Computed values

formula & symmetry & system & theory & result \\
\hline
AgMnFeO4 & P2/c & - & r2SCAN+U & incompressibility 103 GPa \\
In3P2 & P3m1 & - & r2SCAN+rVV10 & V/N 26.1 Å3/atom \\
MnFeGe2 & Cm & - & DFT (r2SCAN) & formation energy -0.03 eV per atom \\
ZrMnSi & P-62m & double counting: fixed, bands: pbesol, kelvin: 600 & PBEsol+DMFT at 600 K with a fixed double counting, paramagnetic & DMFT bandgap Eg in the PM phase 0.0 eV; max. long-lived local moment mz (DMFT, PM phase) 2.17 μB; largest instantaneous local magnetic moment along one axis from DMFT 2.81 μB \\